DFT results

Formula; Symmetry; System; Theory; Remark; Distance from the Ga atom to its nearest neighbour, Te (charge +1) [Å]; Displacement of the Ga atom from the lattice site (charge +1) [Å]; Distance from the Ga atom to its nearest neighbour, Te (charge 0) [Å]; Displacement of the Ga atom from the lattice site (charge 0) [Å]; Distance from the Ga atom to its nearest neighbour, Te (charge -1) [Å]; Displacement of the Ga atom from the lattice site (charge -1) [Å]
2H-MoTe2; P6_3/mmc; gallium-for-molybdenum substitution; HSE; this charge state isn't settled; 2.67; 1.07; 2.66; 1.10; 2.75; 0.09